DFT results

| Formula | Space group | System | Functional | Remark | Ideal tensile strength (first maximum of the true stress) [GPa] | Engineering tensile strain at peak stress [%] |
|---|---|---|---|---|---|---|
| Ir | Fm-3m | under a constant hydrostatic pressure of 4 GPa, in tension along [100], other stresses relaxed, stress and strain counted from the hydrostatic state | RPBE | not checked against measurements; in r2SCAN an instability sets in before the peak | 48.2 | 25 |